DFT results

Crystal, Case, Method, Remark, "Passivation energy referenced to molecular Cl2 (negative = exothermic, E_F at mid-gap of GaN) [eV]", "HCl-based passivation reaction energy with 1/2 H2 by-product (negative if exothermic), Fermi energy at mid-gap of GaN [eV]"
interfacial N-vacancy–Cl complex in the coherently strained Al0.25Ga0.75N/GaN(0001) heterostructure, "1.6 Å into the GaN from interface 1, the Ga face, (0001), of GaN against Al0.25Ga0.75N", HSE06 hybrid DFT, one site in one model; not checked against measurements, -1.31, -0.34